DFT results

* an α-In2Se3-type monolayer of Al2SSe2 (Se-Al-S-Al-Se from the bottom), in a form with sixfold metals and the middle anion off-centre, on the polar form's lattice: GGA-PBEsol (remark: not checked against measurements) energy relative to the polar form 130.18 meV per 5-atom cell
* an α-In2Se3-type monolayer of In2SeTe2 (Se-In-Te-In-Te from the bottom), the polar form is the one with its fourfold metal below, in a form with sixfold metals and the middle anion centred (AbCaB), on its own relaxed lattice: r²SCAN (remark: not checked against measurements; rough, as the gap is nearly or fully closed) energy relative to the polar form 115.07 meV per 5-atom cell